Simulation summary

At the HSE06-D3(BJ)//r2SCAN+rVV10 level, tricarbonyl(trimethylenemethane)ruthenium adsorbed on a full inhibitor layer of ethanol (bound by EtOH + OH* → C2H5O* + H2O; 5.9 per nm²), less one molecule per cell, on amorphous HfO2 with 6.7 OH per nm² (1.19 nm² cell) (remark: not checked against measurements; one patch of a glass that a learned potential made) shows a molecular adsorption energy, E(surface + molecule) − E(surface) − E(molecule) of -0.69 eV.
At the r2SCAN+rVV10 level, tetrakis(dimethylamido)hafnium adsorbed on a-InGaZnO4 slab with 6.9 surface OH per nm² (1.16 nm² cell) (remark: not checked against measurements; a lower, reacted state exists; one patch of a glass that a learned potential made; the slab has a lower form) shows a molecular adsorption energy, E(surface + molecule) − E(surface) − E(molecule) of -2.80 eV.
According to rev-vdW-DF2//r2SCAN+rVV10, tetrakis(dimethylamido)hafnium adsorbed on a full inhibitor layer of butylphosphonic acid (bound by BuPO3H2 + OH* → PC4H10O3* + H2O; 3.4 per nm²) on a-SiO2 slab with 4.1 surface OH per nm² (1.45 nm² cell) (remark: not checked against measurements; one patch of a glass that a learned potential made; the slab has a lower form) has a molecular adsorption energy, E(surface + molecule) − E(surface) − E(molecule) of -0.71 eV.
At the rev-vdW-DF2//r2SCAN+rVV10 level, H2 adsorbed on amorphous Si3N4 with 4.3 NH2 and 4.3 NH per nm², carrying the product of Mo(CO)6 → Mo(CO)5* + CO (1.16 nm² cell) (remark: not checked against measurements; one patch of a glass that a learned potential made; the slab has a lower form) shows a molecular adsorption energy, E(surface + molecule) − E(surface) − E(molecule) of -0.10 eV.
At the r2SCAN+rVV10 level, MoO2Cl2 adsorbed on a full inhibitor layer of bis(dimethylamino)dimethylsilane (bound by SiMe2(NMe2)2 + H* → SiC4H12N* + C2H7N; 3.1 per nm²), less one molecule per cell, on amorphous Ta2O5 with 4.7 OH per nm² (1.27 nm² cell) (remark: not checked against measurements; a better pose may have been missed; one patch of a glass that a learned potential made; the slab has a lower form) shows a molecular adsorption energy, E(surface + molecule) − E(surface) − E(molecule) of -0.46 eV.
At the rev-vdW-DF2//r2SCAN+rVV10 level, AlCl3 adsorbed on a full inhibitor layer of (dimethylamino)trimethylsilane (bound by SiMe3(NMe2) → SiC5H14N* + ½ H2; 1.9 per nm²) on Ru (0001), bare (1.57 nm² cell) (remark: not checked against measurements; the inhibitors move aside, over an unknown barrier) shows a molecular adsorption energy, E(surface + molecule) − E(surface) − E(molecule) of -1.29 eV.
At the r2SCAN+rVV10 level, aniline adsorbed on TiN(111), with a full layer of F in the places of the next N (0.93 nm² cell) (remark: not checked against measurements) shows a molecular adsorption energy, E(surface + molecule) − E(surface) − E(molecule) of -0.57 eV.
According to optB88-vdW//r2SCAN+rVV10, bis(ethylcyclopentadienyl)ruthenium adsorbed on a full inhibitor layer of aniline (bound by aniline → C6H6N* + ½ H2; 2.0 per nm²) on Co (0001), bare (1.47 nm² cell) (remark: not checked against measurements; the inhibitors move aside, over an unknown barrier) has a molecular adsorption energy, E(surface + molecule) − E(surface) − E(molecule) of -1.29 eV.
According to optB88-vdW//r2SCAN+rVV10, H2 adsorbed on AlN(0001), with NH2 on three in four of the top Al atoms and NH3 on the rest, carrying the product of N-H* + Ru(EtCp)2 → N-Ru(EtCp)* + EtCpH (1.00 nm² cell) (remark: not checked against measurements; the polar slab has an unscreened field; the precursor's own reaction is doubtful; the reference surface relaxed to a lower form) has a molecular adsorption energy, E(surface + molecule) − E(surface) − E(molecule) of -0.10 eV.
At the RPBE//r2SCAN+rVV10 level, isopropoxodimethylaluminium adsorbed on W (110), bare (1.13 nm² cell) (remark: not checked against measurements) shows a molecular adsorption energy, E(surface + molecule) − E(surface) − E(molecule) of -1.05 eV.
At the rev-vdW-DF2//r2SCAN+rVV10 level, tricarbonyl(cycloheptatriene)molybdenum adsorbed on a full inhibitor layer of butylphosphonic acid (bound by BuPO3H2 + OH* → PC4H10O3* + H2O; 5.4 per nm²), less one molecule per cell, on a-Al2O3 slab with 7.2 surface OH per nm² (1.11 nm² cell) (remark: not checked against measurements; one patch of a glass that a learned potential made; the reference layer relaxed to a lower form; the slab has a lower form) shows a molecular adsorption energy, E(surface + molecule) − E(surface) − E(molecule) of -0.68 eV.
At the optB88-vdW//r2SCAN+rVV10 level, MoCl5 adsorbed on a full inhibitor layer of trimethylamine (bound by NMe3 → C3H8N* + ½ H2; 3.3 per nm²) on Mo (110), bare (1.54 nm² cell) (remark: not checked against measurements; the inhibitors move aside, over an unknown barrier) shows a molecular adsorption energy, E(surface + molecule) − E(surface) − E(molecule) of -3.92 eV.
At the optB88-vdW//r2SCAN+rVV10 level, MoO2Cl2 adsorbed on a full inhibitor layer of butanethiol (bound by BuSH + OH* → C4H9S* + H2O; 2.7 per nm²), less one molecule per cell, on a-TiO2 slab with 4.1 surface OH per nm² (1.46 nm² cell) (remark: not checked against measurements; includes a rearrangement of the surface; one patch of a glass that a learned potential made) shows a molecular adsorption energy, E(surface + molecule) − E(surface) − E(molecule) of -1.46 eV.
At the optB88-vdW//r2SCAN+rVV10 level, (cyclopentadienyl)tris(dimethylamido)hafnium adsorbed on a full inhibitor layer of iodoethane (bound by EtI → C2H5* + I*; 2.7 per nm²), less one molecule per cell, on bare Cu(111) (1.48 nm² cell) (remark: not checked against measurements) shows a molecular adsorption energy, E(surface + molecule) − E(surface) − E(molecule) of -1.24 eV.
At the HSE06-D3(BJ)//r2SCAN+rVV10 level, HfCl4 adsorbed on a full inhibitor layer of aniline (bound by aniline + OH* → C6H6N* + H2O; 3.6 per nm²) on wurtzite CoO(0001) with 5.7 bridging OH per nm² (a model of cobalt's native oxide) (1.40 nm² cell) (remark: not checked against measurements; includes a rearrangement of the surface) shows a molecular adsorption energy, E(surface + molecule) − E(surface) − E(molecule) of -2.67 eV.
According to HSE06-D3(BJ)//r2SCAN+rVV10, bis(2,4-dimethylpentadienyl)ruthenium adsorbed on hydroxylated monoclinic ZrO2 (-111) surface with a bridging OH density of 4.5 nm⁻² (1.33 nm² cell) (remark: not checked against measurements) has a molecular adsorption energy, E(surface + molecule) − E(surface) − E(molecule) of -1.32 eV.
According to optB88-vdW//r2SCAN+rVV10, bis(cyclopentadienyl)ruthenium adsorbed on Pt (111), bare (1.07 nm² cell) (remark: not checked against measurements; crowded by its periodic images; its electronic state is in doubt; the adsorbed molecule has a nearly broken bond) has a molecular adsorption energy, E(surface + molecule) − E(surface) − E(molecule) of -1.82 eV.
According to rev-vdW-DF2//r2SCAN+rVV10, H2 adsorbed on Cu2O(100) with 5.6 bridging OH per nm² (a model of copper's native oxide), carrying the product of RuCp2 → C10H9Ru* + H* (by C-H scission, and then H2O leaves to the gas, taking the surface's OH with it) (1.43 nm² cell) (remark: not checked against measurements; the precursor's own reaction is doubtful) has a molecular adsorption energy, E(surface + molecule) − E(surface) − E(molecule) of -0.08 eV.
At the HSE06-D3(BJ)//r2SCAN+rVV10 level, Si2H6 adsorbed on Si(110), with one H on each top Si atom (1.25 nm² cell) (remark: not checked against measurements) shows a molecular adsorption energy, E(surface + molecule) − E(surface) − E(molecule) of -0.34 eV.